Relaxed structures from a DFT study of Bi on Al's site in Ga3AlAs4 (P-43m)

They can include metastable forms and reference structures, such as a clean host or a free molecule. Learned potentials proposed many of the starting structures, and made any amorphous part.

A periodic cell (Al5As24BiGa18, charge -2), relaxed in HSE06:
48
Lattice="-5.6712 -5.6712 5.6712 -5.6712 5.6712 5.6712 -5.6712 0 -11.3425" pbc="T T T"
As -7.095 1.345 -7.143
Ga -8.655 -2.974 -5.835
Bi -10.755 -5.015 -5.693
Al -5.641 0.029 -5.684
Ga -8.508 2.753 -5.72
As -7.102 -1.394 -4.377
As -9.941 1.408 -4.261
As -9.259 -3.632 -3.542
Ga -5.758 -2.777 -2.851
Ga -14.129 -0.08 -2.853
Ga -2.89 -0.058 -2.86
Ga -8.51 -0.041 -2.881
Ga -11.439 2.815 -2.9
Ga -5.691 2.833 -2.866
Ga -11.379 -2.826 -2.787
As -7.113 1.412 -1.457
As -4.285 -1.454 -1.401
As -9.969 -1.332 -1.359
As -12.729 1.36 -1.432
As -9.982 4.194 -1.429
Ga -8.503 -2.8 -0.042
Al -5.675 0.025 -0.048
Ga -8.549 2.804 -0.018
Al -11.346 0.043 0.072
As -9.908 -4.226 1.386
As -12.791 -1.442 1.39
As -7.102 -1.359 1.362
As -4.244 1.394 1.379
As -7.118 4.203 1.41
As -9.956 1.457 1.472
Ga -2.792 -0.09 2.718
Ga -5.716 -2.805 2.785
Ga -8.53 0.001 2.827
Ga -5.697 2.762 2.816
Ga -14.148 -0.081 2.937
As -7.206 -4.186 4.12
As -9.97 -1.399 4.24
As -4.278 -1.37 4.175
As -4.205 4.138 4.163
As -12.699 1.387 4.328
As -7.138 1.405 4.265
Ga -8.544 -2.828 5.624
Al -5.659 0.012 5.63
Al -11.338 -0.027 5.737
Ga -8.556 2.783 5.75
As -7.05 -1.453 7.016
As -7.055 4.22 6.951
As -9.946 1.347 7.148

A periodic cell (Al5As24BiGa18, charge +2), relaxed in DD-RSH-CAM:
48
Lattice="-5.6712 -5.6712 5.6712 -5.6712 5.6712 5.6712 -5.6712 0 -11.3425" pbc="T T T"
As -7.07 1.408 -7.083
Ga -8.449 -2.781 -5.711
Al -5.662 -0.001 -5.664
Ga -8.453 2.797 -5.613
As -9.925 1.406 -4.257
As -7.074 -1.398 -4.247
As -9.799 -4.136 -4.134
Ga -2.897 -0.051 -2.893
Ga -14.129 0.057 -2.881
Ga -11.375 -2.778 -2.781
Ga -8.5 0.003 -2.83
Ga -11.284 2.797 -2.789
Ga -5.671 2.828 -2.827
As -15.468 -1.537 -1.543
As -7.077 -4.242 -1.407
As -9.914 -1.397 -1.401
As -4.281 -1.41 -1.419
As -12.743 1.405 -1.397
As -7.09 1.421 -1.42
As -9.924 4.26 -1.398
Ga -8.508 -2.838 -0.003
Al -11.322 0.002 0.017
Al -5.695 0.001 -0.019
Bi -0.001 0 -0.001
Ga -8.507 2.82 -0.002
As -9.939 -4.242 1.403
As -12.734 -1.411 1.417
As -7.103 -1.397 1.399
As -9.925 1.422 1.418
As -4.272 1.404 1.395
As -7.091 4.26 1.397
As -1.546 -1.537 1.541
Ga -5.641 -2.777 2.778
Ga -8.517 0.004 2.828
Ga -11.344 2.828 2.824
Ga -5.73 2.796 2.786
Ga -14.119 -0.052 2.89
Ga -2.887 0.057 2.879
As -7.216 -4.135 4.131
As -9.943 -1.396 4.246
As -4.272 -1.413 4.268
As -7.09 1.406 4.256
Ga -8.563 2.797 5.61
Ga -8.568 -2.78 5.708
Al -11.355 0.001 5.663
Al -5.672 0.017 5.67
As -7.073 -1.413 7.072
As -9.945 1.409 7.083

A periodic cell (Al5As24BiGa18, charge +1, net moment 1 μB), relaxed in DD-RSH-CAM:
48
Lattice="-5.6712 -5.6712 5.6712 -5.6712 5.6712 5.6712 -5.6712 0 -11.3425" pbc="T T T"
As -7.054 1.394 -7.094
Bi -11.325 -5.663 -5.659
Ga -8.441 -2.768 -5.699
Al -11.337 0.023 -5.67
Al -5.64 0.013 -5.679
Ga -8.443 2.792 -5.642
As -7.049 -1.371 -4.258
As -9.919 1.416 -4.259
As -9.749 -4.074 -4.083
Ga -14.127 0.035 -2.871
Ga -2.887 -0.023 -2.892
Ga -11.359 -2.767 -2.778
Ga -5.672 -2.828 -2.844
Ga -8.499 0.008 -2.839
Ga -11.301 2.793 -2.783
As -7.061 -4.231 -1.388
As -9.92 -1.367 -1.387
As -4.27 -1.405 -1.422
As -12.741 1.398 -1.381
As -7.082 1.426 -1.429
As -9.914 4.262 -1.404
Ga -8.501 -2.812 -0.004
Al -11.326 0.014 0.038
Al -5.681 0.012 -0.035
Ga -8.504 2.822 -0.005
As -9.934 -4.228 1.388
As -12.738 -1.406 1.42
As -7.086 -1.372 1.389
As -9.924 1.43 1.427
As -4.263 1.4 1.378
As -7.093 4.261 1.396
Ga -11.337 -2.831 2.838
Ga -5.651 -2.775 2.78
Ga -8.508 0.008 2.832
Ga -5.708 2.794 2.776
Ga -14.114 -0.02 2.891
Ga -2.881 0.035 2.865
As -7.241 -4.095 4.097
As -4.095 4.09 4.095
As -9.954 -1.373 4.252
As -4.274 -1.402 4.274
As -7.083 1.411 4.255
Ga -8.564 2.791 5.627
Ga -8.562 -2.773 5.687
Al -11.357 0.009 5.68
As -7.061 -1.404 7.063
As -9.947 1.398 7.091
As -7.245 4.086 7.241

A periodic cell (Al5As24BiGa18), relaxed in DD-RSH-CAM:
48
Lattice="-5.6712 -5.6712 5.6712 -5.6712 5.6712 5.6712 -5.6712 0 -11.3425" pbc="T T T"
Bi -5.667 -0.001 -11.322
As -9.747 4.056 -7.254
As -9.945 -1.396 -7.054
As -7.039 1.38 -7.099
Ga -8.441 -2.764 -5.67
Al -11.338 0.024 -5.664
Al -5.628 0.014 -5.683
Ga -8.432 2.784 -5.656
As -12.726 -1.398 -4.272
As -7.033 -1.356 -4.254
As -9.917 1.421 -4.255
As -9.733 -4.049 -4.062
As -12.941 4.039 -4.061
Ga -2.879 0.01 -2.882
Ga -11.338 -2.767 -2.775
Ga -5.668 -2.821 -2.83
Ga -14.128 0.013 -2.847
Ga -8.499 0.011 -2.837
Ga -11.314 2.784 -2.766
As -7.058 -4.222 -1.366
As -4.252 -1.406 -1.417
As -9.926 -1.347 -1.373
As -12.744 1.392 -1.355
As -7.076 1.428 -1.427
As -9.904 4.26 -1.402
Ga -8.496 -2.789 0.003
Al -5.668 0.013 -0.044
Ga -8.501 2.822 0.005
Al -11.334 0.013 0.063
As -9.934 -4.218 1.379
As -12.749 -1.408 1.434
As -7.072 -1.352 1.392
As -9.924 1.429 1.442
As -4.252 1.391 1.37
As -7.095 4.259 1.412
Ga -11.332 -2.823 2.843
Ga -5.657 -2.771 2.79
Ga -8.498 0.013 2.847
Ga -5.682 2.789 2.777
Ga -14.121 0.013 2.893
Ga -2.872 0.014 2.863
As -7.258 -4.062 4.083
As -9.961 -1.357 4.265
As -7.079 1.422 4.264
Ga -8.556 -2.766 5.681
Al -11.369 0.01 5.698
Ga -8.57 2.779 5.663
As -9.959 1.377 7.112

A periodic cell (Al5As24BiGa18, charge -1, net moment 1 μB), relaxed in DD-RSH-CAM with forces of up to 0.13 eV/Å left:
48
Lattice="-5.6712 -5.6712 5.6712 -5.6712 5.6712 5.6712 -5.6712 0 -11.3425" pbc="T T T"
As -7.077 1.357 -7.128
Ga -8.46 -2.785 -5.738
Al -5.601 0.045 -5.705
Ga -8.505 2.767 -5.722
Bi -11.057 -5.27 -5.53
As -7.026 -1.336 -4.323
As -9.934 1.402 -4.268
As -9.399 -3.724 -3.722
Ga -2.88 -0.053 -2.888
Ga -8.516 -0.029 -2.865
Ga -11.388 2.789 -2.854
Ga -11.404 -2.779 -2.794
Ga -5.716 -2.804 -2.847
Ga -14.179 -0.055 -2.824
As -7.098 1.413 -1.461
As -4.269 -1.442 -1.419
As -9.975 -1.338 -1.373
As -12.759 1.372 -1.402
As -9.947 4.221 -1.443
Ga -8.496 -2.788 -0.05
Al -5.676 0.008 -0.062
Ga -8.52 2.818 -0.027
Al -11.341 0.041 0.065
As -9.895 -4.212 1.372
As -12.773 -1.444 1.373
As -7.082 -1.37 1.367
As -4.248 1.368 1.359
As -9.939 1.454 1.446
As -7.094 4.219 1.397
Ga -11.35 -2.833 2.805
Ga -5.692 -2.817 2.778
Ga -2.825 -0.06 2.775
Ga -8.523 -0.006 2.815
Ga -5.685 2.75 2.782
Ga -14.11 -0.063 2.893
As -7.222 -4.166 4.106
As -9.966 -1.389 4.239
As -4.279 -1.411 4.226
As -7.107 1.387 4.242
As -4.241 4.118 4.169
As -12.713 1.399 4.303
Ga -8.553 -2.819 5.636
Al -5.668 0.007 5.648
Al -11.341 -0.012 5.708
Ga -8.544 2.768 5.672
As -7.09 -1.411 7.034
As -7.114 4.164 7.048
As -9.94 1.36 7.116

A periodic cell (Al5As24BiGa18, charge -2), relaxed in DD-RSH-CAM with forces of up to 0.11 eV/Å left:
48
Lattice="-5.6712 -5.6712 5.6712 -5.6712 5.6712 5.6712 -5.6712 0 -11.3425" pbc="T T T"
As -7.095 1.335 -7.142
Ga -8.646 -2.965 -5.837
Bi -10.77 -5.018 -5.668
Al -5.634 0.032 -5.688
Ga -8.511 2.753 -5.725
As -7.102 -1.391 -4.395
As -9.941 1.409 -4.258
As -9.255 -3.631 -3.545
Ga -2.892 -0.06 -2.854
Ga -8.51 -0.05 -2.884
Ga -11.443 2.82 -2.907
Ga -5.686 2.834 -2.87
Ga -11.387 -2.832 -2.795
Ga -5.771 -2.77 -2.848
Ga -14.131 -0.083 -2.842
As -7.114 1.413 -1.464
As -4.288 -1.458 -1.396
As -9.984 -1.331 -1.365
As -12.718 1.357 -1.426
As -9.987 4.19 -1.428
Ga -8.501 -2.792 -0.051
Al -5.68 0.024 -0.054
Ga -8.549 2.804 -0.016
Al -11.344 0.043 0.08
As -9.9 -4.225 1.378
As -12.793 -1.444 1.386
As -7.091 -1.363 1.365
As -4.25 1.385 1.375
As -7.119 4.206 1.413
As -9.964 1.464 1.48
Ga -2.785 -0.096 2.707
Ga -5.707 -2.809 2.792
Ga -8.528 0 2.825
Ga -5.696 2.763 2.819
Ga -14.15 -0.089 2.936
As -7.199 -4.195 4.128
As -9.968 -1.397 4.244
As -4.277 -1.358 4.18
As -4.224 4.15 4.18
As -12.7 1.379 4.33
As -7.138 1.406 4.269
Ga -8.541 -2.832 5.627
Al -5.657 0.021 5.631
Al -11.339 -0.032 5.738
Ga -8.552 2.784 5.754
As -7.035 4.234 6.927
As -7.048 -1.441 7.01
As -9.945 1.338 7.146
